Computed values

| compound | space group | theory | lattice constant a [Å] | lattice constant b [Å] | lattice constant c [Å] | cell angle β [degrees] |
|---|---|---|---|---|---|---|
| Pb$_7$O$_4$(BO$_3$)Br$_3$ | C2/c, No. 15 | LDA | 15.756 | 8.816 | 20.850 | 96.89 |